First-principles data

crystal; symmetry; system; theory; result
YNb2Pd9; I4/mmm; neutral palladium vacancy (V_Pd) (site 3 of 4), 24-atom cell; AM05; D(E) averaged from about 0.4 eV below to about 0.4 eV above E_F 0.480 states/eV per atom
TaTi3Ru4Ni4Pt4; Immm; -; MACE-MPA-0 (machine-learned potential); "modulus of rigidity (Hill average) 114.5 GPa; polycrystalline Young's modulus (Hill) 294.6 GPa; max. Γ phonon freq. (computed cell) 234.1 cm-1; alloy formation enthalpy from the Pmmm parent compounds TaRuNiPt and TiRuNiPt -5.328 meV per atom; Hill-averaged Poisson ratio 0.287; v_L (polycrystal) 5.441 km s⁻¹"